Simulation summary

Ag1 Au2 Ni1 Pd2 (space group #156) / PBEsol+SOC / density of states within about 0.2 eV of the Fermi level 1.008 states/eV per atom / largest spin moment on one atom 0.330 μB / largest orbital moment on one atom, in size 0.052 μB
Gd1 Zn2 (space group #227), uniaxial [110] strain of +2% / DFT (LDA) / density of states within about 0.2 eV of the Fermi level 0.686 states/eV per atom / largest spin moment on one atom 6.896 μB
B4 Mg1 Mn2 W1 (space group #47) / rev-vdW-DF2 / density of states within about 0.2 eV of the Fermi level 0.553 states/eV per atom
ordered KRu$_2$As$_{1.5}$P$_{0.5}$ (space group #38) / LAK / density of states within about 0.2 eV of the Fermi level 0.462 states/eV per atom
Rh1 Ru1 Zr4 (space group #123) / LDA+SOC / density of states within about 0.2 eV of the Fermi level 0.825 states/eV per atom
W2B (space group I4/mcm), +5.4% shear strain between [001] and [100] / optB88-vdW / density of states within about 0.2 eV of the Fermi level 0.554 states/eV per atom
Cu5Ni3 (space group Cmmm) / optB88-vdW / density of states within about 0.2 eV of the Fermi level 0.887 states/eV per atom
Al2 Nb3 (space group #127), at 5 gigapascals / DFT-r2SCAN / density of states within about 0.2 eV of the Fermi level 0.361 states/eV per atom